Compound, Case, Theory, Remark, Result
HfSn2SSe5, "2D slab, uniaxial Δa/a0 = +0.5%, with a the shortest lattice vector", HSE06@PBE, doubtful, EA 5.44 eV
NiAs-type titanium arsenide, -, PBE, -, lowest optical phonon frequency at Γ (imaginary shown as negative) 183.5 cm-1